First-principles data

the reaction Ru(tmm)(CO)3* → Ru(CH2C(CH)CH2)(CO)3* + H* on Ru(0001) precovered with 7.5 CO per nm², 1.59 nm² cell, tmm: trimethylenemethane
functional: r2SCAN+rVV10//rev-vdW-DF2
remark: the same calculation in rev-vdW-DF2 missed its lab check on clean surfaces' barriers
Ea from the adsorbed reactant: 0.45 eV
saddle-point energy with respect to the gaseous reactant: -2.76 eV
difference in gas-referenced transition-state energy between the covered and clean surfaces (covered − clean): 0.85 eV

HCOOH* decomposition to HCOO* + H* over Rh(211) in the presence of coadsorbed ethylcyclopentadienyl (EtCp) at 1.7 nm⁻², periodic surface cell of 1.78 square nanometres
functional: optB88-vdW//rev-vdW-DF2
remark: the same calculation in rev-vdW-DF2 missed its lab check on clean surfaces' barriers
Ea from the adsorbed reactant: 0.25 eV
reverse Ea relative to isolated adsorbed products: 1.16 eV